Q: What does a fit to the RPA's screening (on r2SCAN's bands) give for AgAlBe2MgTe5 (P1)?
A: The range-separation parameter is 1.17 Å⁻¹.

Task: estimate the a fit to the RPA's screening (on r2SCAN's bands) result for BeGe4Te5 (P3m1).
Answer: range-separation parameter 1.19 Å⁻¹

Task: estimate the a fit to the RPA's screening (on r2SCAN's bands) result for C2MgN2Si3 (Pmn2_1).
Answer: range-separation parameter 1.41 Å⁻¹

Q: What does a fit to the RPA's screening (on r2SCAN's bands) give for O6Rb2SbTa (Fm-3m)?
A: The range-separation parameter is 1.44 Å⁻¹.

Q: What does a fit to the RPA's screening (on r2SCAN's bands) give for O6Sn2Zr (Pmn2_1)?
A: The range-separation parameter is 1.41 Å⁻¹.

Task: estimate the a fit to the RPA's screening (on r2SCAN's bands) result for wakefieldite (yttrium orthovanadate).
Answer: range-separation parameter 1.39 Å⁻¹